{"compound": "Mg2AsN3", "space_group": "Cmc21", "method": "DFT-r2SCAN", "crystal density [g cm⁻³]": 3.83, "decomposition energy ΔEd (compound minus competing phases) [meV per atom]": -139, "E_coh [eV per atom]": 4.10}
{"compound": "Y4CoSi2", "space_group": "Pm", "method": "DFT-r2SCAN", "crystal density [g cm⁻³]": 4.82, "decomposition energy ΔEd (compound minus competing phases) [meV per atom]": 45, "E_coh [eV per atom]": 4.95, "density of states at the Fermi level [per eV per atom]": 0.50}
{"compound": "Mn2SiTe4", "space_group": "#82", "method": "r2SCAN+rVV10", "shear modulus [GPa]": 15, "tensile modulus [GPa]": 40}
{"compound": "GaP3N6", "space_group": "#15", "method": "r2SCAN+rVV10", "cell volume per atom [Å³/atom]": 11}
{"compound": "MoGaO2", "space_group": "#10", "method": "DFT-r2SCAN", "cell volume per atom [Å³/atom]": 12}
{"compound": "Al2SiO5", "space_group": "#12", "system": "(100) surface plane", "method": "DFT-r2SCAN", "surface formation energy [J/m2]": 0.8}
{"compound": "BiSeO2", "space_group": "#7", "method": "r2SCAN+rVV10", "net magnetic moment μ [μB per atom]": 0.0}
{"compound": "Cr3BC", "space_group": "#63", "system": "(130) surface plane", "method": "DFT-r2SCAN", "surface formation energy [J/m2]": 2.2}